Compound; Symmetry; System; Functional; Result
hexagonal TiWGe₂; P6̄m2; -; DFT-r2SCAN; atomic volume 15.8 Å³/atom
tetragonal Mg₂SSe; P4̄m2; +1.5% biaxial strain in the (100) plane; PET-MAD-S 1.6 (machine-learned potential); "strain energy 3.079 meV per atom; average of the two in-plane principal stresses (tension taken as positive) 1.350 GPa"